Calculated properties

Within vdW-DF3-opt1, In2WTi5 (I4/mmm) is found to have a cell volume per atom of 17 Å³/atom. Within rVV10, AgHSe (Aem2) is found to have a harmonic mean of the directional hole effective masses of 0.445 m0, a G_VRH of 5.15 GPa, a Young's modulus (Voigt–Reuss–Hill average) of 14.12 GPa and a Hill-averaged Poisson ratio of 0.371. delta-AuSn (P63/mmc) was studied in GGA-PBEsol, where its density of states within about 0.2 eV of the Fermi energy equals 0.321 states/eV per atom and its ⟨v_F⟩ equals 11.41 10⁵ m/s. HgMg6Se3Te4 (R3m) was studied in GGA-PBEsol (remark: without LO-TO splitting), where its highest phonon wavenumber at q = 0 (without LO–TO splitting) equals 307 1/cm. CaZnCuGe2 (I-4m2) was studied in GGA-PBEsol, where its calculated energy gap equals 0.0 eV. AuCo3Ca2 (R-3m) was studied in TM, where its net magnetization equals 0.6 μB per atom. RbRhO2 (R-3m) was studied in PET-MAD-S 1.6+D3(BJ) (machine-learned potential) (remark: without LO-TO splitting), where its highest phonon wavenumber at q = 0 (without LO–TO splitting) equals 492 1/cm. ZnLiNaGeSe4 (Pc) was studied in r²SCAN (remark: doubtful), where its harmonic mean of the directional hole effective masses equals 0.690 m0. zinc-blende CoN (under an applied pressure of 9 GPa) was studied in HISS (remark: without LO-TO splitting), where its highest phonon wavenumber at q = 0 (without LO–TO splitting) equals 724 1/cm. Al2PdHf (P4/mmm) (in the HfPdGa2 lattice) was studied in HSE, where its calculated energy gap equals 0.0 eV. Within PET-OMat-S (machine-learned potential), SnTe (Pnma) is found to have a lowest optical-branch frequency at the BZ center (negative for an imaginary mode) of 21.17 1/cm. Within GGA-PBEsol, CdK2GeO4 (I-4) is found to have an electron band mass of 0.39 m0. InCu3Sb (P-6m2) was studied in HSE, where its enthalpy of formation equals 0.1 eV/atom. Within GGA-PBEsol, ordered PbGeP0.5As1.5 (C2) (in the Cd2Ge2PAs3 lattice) (remark: without LO-TO splitting) is found to have a highest phonon wavenumber at q = 0 (without LO–TO splitting) of 373 1/cm. Within HSE, Pt2Si (I4/mmm) ((100) biaxial strain, ε = +2.4%) (remark: without LO-TO splitting) is found to have a highest phonon wavenumber at q = 0 (without LO–TO splitting) of 324 1/cm. Within SevenNet-0 (machine-learned potential), ordered In0.6Ga0.4As0.4Sb0.6 (R3m) is found to have a cell volume per atom of 31 Å³/atom. Within vdW-DF-cx, Hf3Ca2O8 (C2/m) (remark: doubtful: it includes the strain energy of another functional's geometry) is found to have an enthalpy of formation of -3.6 eV/atom. BeHg2STe2 (P3m1) was studied in r²SCAN, where its cell volume per atom equals 28 Å³/atom. Within SCAN+rVV10, Ba4H4AtCl3 (I4mm) is found to have a harmonic mean of the directional hole effective masses of 0.998 m0 and a formation energy referenced to the P4/nmm phases of BaHAt and BaHCl of 46.03 meV atom⁻¹. Within PBEsol+D3(BJ), BiRb2SbO4 (C2) is found to have a calculated energy gap of 2.0 eV. Within GGA-PBEsol, Rb2CsCl3 (P-3m1) is found to have a calculated E_g^dir of 4.881 eV. Within r²SCAN, ordered Zr0.75Ti0.25AuAl (C2/m) (remark: doubtful: the cell and its end members may not have kept one structure) is found to have a formation energy referenced to the P63/mmc phases of TiAuAl and ZrAuAl of 0.779 meV atom⁻¹. Within GGA-PBEsol, LaAu4 (I4/mmm) is found to have a density of states within about 0.4 eV of the Fermi energy of 0.380 states/eV per atom, a G_VRH of 19.38 GPa, a Young's modulus (Voigt–Reuss–Hill average) of 55.05 GPa, an elastic stiffness coefficient c11 of 158.8 GPa, an elastic stiffness coefficient c12 of 112.7 GPa and an elastic stiffness coefficient c13 of 86.81 GPa. Within SevenNet-l3i5 (machine-learned potential), CaMnSi2O6 (R-3) (-3% uniaxial strain along [11-20], other dimensions held) is found to have a lowest optical-branch frequency at the BZ center (negative for an imaginary mode) of 105.8 1/cm.